low-density a-InGaZnO₄ (ρ = 5.53 g/cm³), Zn atom (bonded to 4 O; 2.87 Å from the defect) at interstitial H (charge +1; as a hydroxyl; nearest metals Ga at 2.4 Å, In at 2.7 Å, Ga at 2.8 Å, Zn at 2.9 Å and In at 3.5 Å) by r²SCAN (remark: not checked against measurements; a learned potential made the glass; without the cell's charged background, about 0.2 eV higher per unit of positive charge; with the core hole its sign may differ) => Zn 1s binding energy shift in the initial-state approximation, relative to the Zn mean in the pristine film 0.07 eV, initial-state Zn 1s core-level shift (CLS) from the same atom's binding energy in the pristine structure -0.06 eV